formula & symmetry & case & method & remark & Fermi contact hyperfine constant of ⁷⁵As [MHz] & ⁷⁵As anisotropic hyperfine constant b (A∥ = a + 2b) [MHz] \\
\hline
zinc-blende GaAs & F-43m & interstitial Ti, charge +1, spin 3/2, about Td symmetry, nucleus: As with 4 Ga at 2.45 to 2.46 Å, 6.34 Å from the atom with the most spin, mean of 24 alike & HSE06 & the isotropic part lacks core polarization; in a test radical the isotropic part was over 25% off the all-electron value & 2.41 & 0.23 \\